Calculated properties

Task: estimate the hybrid DFT (HSE06) result for the B_O defect in orthorhombic HZO (Cmmm) (on the 4j site with 2 Hf + 1 Zr neighbours at a mean 2.10 Å) (remark: the host's gap may be too narrow).
Answer: transition level (-3/+3) above E_v 4.18 eV and transition level (-3/+3) below E_c 1.14 eV

Q: What does hybrid DFT (HSE06) give for an O vacancy with added 2 F near the interface of amorphous Al2O3 on amorphous InGaZnO4 (5.1 Å into the amorphous Al2O3 from interface 2) (remark: one site in one model; includes a wider rearrangement of the stack; a lower structure may be missing; not checked against measurements)?
A: The reaction energy for defect passivation using F₂ molecules as source or sink of atoms, Fermi level at the middle of the amorphous InGaZnO₄ band gap (exothermic negative) is -3.88 eV and the passivation energy by reaction with 2 HF molecules and release of H₂, negative if exothermic, Fermi level at midgap of amorphous InGaZnO₄ is 1.93 eV.

Task: estimate the CCSD(T)//PBE0-D3(BJ) result for the gas-phase reaction SiF4(OMe2) → SiF4 + Me2O (remark: not checked against measurements; a ligand is only loosely held).
Answer: bond strength as the dissociation enthalpy at T = 298 K 18.8 kJ/mol

Task: estimate the DFT-PBEsol result for 4-atom Ta cluster on the Ru(0001) surface (lowest form found, unreacted with the surface) (remark: the same calculation in r2SCAN+rVV10 missed its lab check).
Answer: energy released per atom when isolated adatoms aggregate into the cluster (positive if exothermic) -0.11 eV, energy cost of splitting off one atom as an isolated adatom -0.19 eV, formation energy per atom relative to the bulk metal 0.41 eV, E_bind per atom, free-atom reference (positive = stable) 8.52 eV and E_frag (2 + 2 atoms, fragments adsorbed) -0.05 eV